Computed values

Task: estimate the WC result for α-GeTe (space group R3m) (+1.5% biaxial strain in the (0001) plane).
Answer: min. optical phonon freq. at Γ (imag. as negative) 63.84 cm-1

Q: What does PBEsol+D3(BJ) give for orthorhombic B₂NP (space group Amm2) (pressure: 3 GPa)?
A: The computed band gap is 0.68 eV.

Task: estimate the PET-OMat-S (machine-learned potential) result for orthorhombic ZrSi₂ (space group Fddd).
Answer: formation enthalpy -0.55 eV/atom
Experiment gives ZrSi2 (C49, Cmcm) a formation enthalpy of -0.549 eV/atom (298 K).

Task: estimate the vdW-DF result for SbBN2 (space group P3m1).
Answer: formation enthalpy 0.33 eV/atom

Q: What does PBEsol give for cubic KLaZr₂O₆ (space group Fm3̄m)?
A: The computed minimum direct band gap is 2.678 eV.

Q: What does PET-MAD-S 1.6 (machine-learned potential) give for tetragonal Hf₃Zr₃TiN₇ (space group I4mm) ((100)-plane biaxial strain: -3.6%, cell clamped out of plane)?
A: The elastic strain energy is 54.70 meV per atom and the direction-averaged in-plane stress σ_ip (positive for tension) is -22.86 GPa.

Task: estimate the PET-MAD-S 1.6 (machine-learned potential) result for tetragonal Cu₂PbGeS₄ (space group I4̄).
Answer: formation enthalpy -0.38 eV/atom

Task: estimate the PBE result for orthorhombic Cs₂Pb₂Cl₃Br₃ (space group Pmmm) (ε_[010] = +2.4%, uniaxial).
Answer: m_e* 0.22 m₀

Q: What does PBE give for orthorhombic TlIn₃SbBi₃ (space group Amm2) ((001)-plane biaxial strain: +3%, cell clamped out of plane)?
A: The density of states N(E) averaged over approximately E_F ± 0.2 eV is 0.389 states/eV per atom, the elastic strain energy is 13.87 meV per atom and the direction-averaged in-plane stress σ_ip (positive for tension) is 2.175 GPa.

Q: What does PBE give for Ag5AuIn2 (space group C222) (-1.6% uniaxial strain along [010]) (remark: doubtful: the k-mesh, or the interpolation on it, may be too coarse)?
A: The density of states N(E) averaged over approximately E_F ± 0.2 eV is 0.306 states/eV per atom.

Task: estimate the LDA result for trigonal NaTi₂O₃ (space group P3̄m1) (ε_[112̄0] = -1.2%, uniaxial).
Answer: density of states N(E) averaged over approximately E_F ± 0.2 eV 0.335 states/eV per atom

Q: What does r2SCAN give for orthorhombic PbSnSTe (space group Pmm2) (biaxial ε_∥ = +3%, (001) plane)?
A: The first-shell Pb bond distance (max.) is 3.210 Å and the strain along the (001) plane normal is -2.373 %.